[r2SCAN] Li4(O2)9 in P21/c, No. 14: mean Bader charge (Li) = 0.91 e, mean Bader charge (O) = -0.20 e
[r2SCAN] Mg2TiZn6 in P6/mmm: width of hyperbolic range = 0.00 eV, mean interband ε2 from 800 to 2500 nm = 48